DFT results

| Crystal | Space group | Functional | dip position in the reflection spectrum [nm] | Reflectivity at the dip [%] |
|---|---|---|---|---|
| Fe7Co | Pmmm | DFT-r2SCAN | 390 | 49 |
| SrGa2Sb2 | R-3m | r2SCAN+rVV10 | 400 | 45 |
| Ca$_4$InSnP$_2$ | Amm2 | r2SCAN+rVV10 | 610 | 39 |
| Ti$_6$BP$_2$ | P-62m | DFT-r2SCAN | 440 | 41 |
| fcc lanthanum | Fm-3m | DFT-r2SCAN | 650 | 67 |
| Sc$_3$NiPt$_2$Sn$_3$ | P-62m | DFT-r2SCAN | 450 | 47 |
| Cu$_5$SnAs | P4/mmm | DFT-r2SCAN | 470 | 43 |
| Sr6Zn5Ga | Cmmm | DFT-r2SCAN | 740 | 59 |